Simulation summary

At the hybrid DFT (HSE06) level, an As vacancy near the interface of Al₂O₃ on cation-terminated In₀.₅Ga₀.₅As(001) (4.9 Å into the In0.5Ga0.5As from interface 1, the upper cation-terminated (001) face of In0.5Ga0.5As against Al2O3, at a site bonded to 2 Ga + 2 In) (remark: one site in one model; one charge is only metastable; the defect moves or rebonds away from this site; this method missed its lab check) shows a thermodynamic charge-state transition energy (-1/-3) from the valence band top of In₀.₅Ga₀.₅As of 1.14 eV, a trap level (-1/-3) below E_C of In₀.₅Ga₀.₅As of -0.62 eV, an ε(-1/-3) − E_VBM, a-Al₂O₃ of 3.53 eV and a CTL (-1/-3) depth below the a-Al₂O₃ CBM of 1.91 eV.